Relaxed structures from a DFT study of the reaction TaF5* → TaF4* + F* on Si-terminated TaSi2(10-12) precovered with 13.8 H per nm²

They can include metastable forms and reference structures, such as a clean host or a free molecule. Learned potentials proposed many of the starting structures, and made any amorphous part.

A slab (H21Si60Ta27), relaxed in rev-vdW-DF2 with the first 45 atoms held:
108
Lattice="14.3049 0 0 -4.6427 10.6756 0 0 0 25" pbc="T T F"
Si 10.787 1.638 6
Si 6.519 2.264 6.038
Si -0.298 5.197 6
Si 9.74 5.822 6.038
Si 2.923 8.755 6
Si -1.344 9.381 6.038
Si 13.721 0.529 6.488
Si 2.636 4.087 6.488
Si 5.857 7.646 6.488
Ta 8.317 0.564 6.88
Si 4.068 1.101 6.86
Ta 11.538 4.123 6.88
Si 7.289 4.66 6.86
Ta 0.454 7.681 6.88
Si 10.509 8.218 6.86
Ta 0.257 3.004 7.31
Ta 3.478 6.563 7.31
Ta 6.698 10.121 7.31
Ta 1.67 0.107 7.74
Ta 4.891 3.665 7.74
Ta 8.112 7.224 7.74
Si 9.069 3.049 7.759
Si -2.015 6.607 7.759
Si 1.205 10.166 7.759
Si 12.182 1.921 8.132
Si 1.098 5.48 8.132
Si 4.319 9.038 8.132
Si 6.761 2.045 8.581
Si 2.493 2.671 8.62
Si 9.981 5.604 8.581
Si 5.714 6.229 8.62
Si -1.103 9.162 8.581
Si 8.935 9.788 8.62
Si 9.695 0.936 9.069
Si -1.389 4.494 9.069
Si 1.831 8.053 9.069
Si 0.042 1.508 9.442
Si 3.263 5.067 9.442
Si 6.483 8.625 9.442
Ta 4.291 0.971 9.461
Ta 7.512 4.53 9.461
Ta 10.733 8.088 9.461
Ta 10.536 3.411 9.891
Ta -0.548 6.97 9.891
Ta 2.672 10.528 9.891
Ta 11.951 0.517 10.312
Si 5.054 3.493 10.314
Ta 0.861 4.062 10.306
Si 8.262 7.04 10.327
Ta 4.09 7.616 10.301
Si -2.822 10.554 10.323
Si 8.174 2.288 10.682
Si 11.405 5.85 10.707
Si 0.31 9.396 10.659
Si 2.775 2.488 11.201
Si 12.793 3.061 11.154
Si 1.694 6.618 11.151
Si 4.921 10.2 11.191
Si 9.174 9.595 11.257
Si 5.938 6.059 11.448
Si -2.128 8.445 11.617
Si 5.67 1.349 11.651
Si 8.915 4.919 11.664
Ta 0.374 1.412 12.006
Si 10.385 1.854 12.106
Ta 3.476 4.972 12.052
Si -0.744 5.477 12.075
Ta 6.735 8.571 12.069
Si 2.514 8.998 12.074
Ta 6.623 3.717 12.42
Ta 9.843 7.319 12.381
Ta 3.276 0.229 12.498
Ta 0.118 7.966 12.837
Si 12.343 0.634 12.911
Ta 7.903 0.841 12.911
Si 1.007 3.974 12.926
Ta 11.178 4.417 12.885
Si 4.17 7.32 12.967
H 1.849 1.308 13.305
Si 4.159 2.879 13.399
Si 7.57 6.5 13.416
Si -3.794 9.712 13.406
Si 8.878 3.191 13.498
H 7.429 9.843 13.516
Si 0.924 10.291 13.487
Si 4.722 9.518 13.592
Si -1.145 2.891 13.821
H 3.964 4.611 13.774
Si 1.804 6.217 13.814
H 6.941 8.065 13.822
H -2.217 9.918 13.927
H 5.735 3.045 13.962
H 7.529 4.046 14.09
Si -2.622 6.829 14.106
H 9.133 7.094 14.086
H 4.219 0.446 14.155
H -1.095 7.392 14.255
H 6.63 0.418 14.432
H 8.652 1.827 14.45
H -2.253 5.195 14.391
H 0.742 8.902 14.442
H 9.949 3.975 14.453
H 3.686 2.66 14.805
H 7.156 6.155 14.813
H -4.357 10.067 14.756
H -0.821 2.537 15.253
H 2.161 5.944 15.258
H -2.818 7.084 15.577
